Computed values

With HISS, we obtain for an In vacancy near the interface of Al2O3 on As-terminated In0.5Ga0.5As(001) (8.4 Å into the In0.5Ga0.5As from interface 2, the lower As-terminated (001) face of In0.5Ga0.5As against Al2O3, at a site bonded to 4 As) (remark: one site in one model; a metastable level in HSE06; the defect moves or rebonds away from this site; the same calculation in HSE06 missed its lab check) a thermodynamic charge-state transition energy (+3/+2) from the valence band top of In0.5Ga0.5As of 0.46 eV.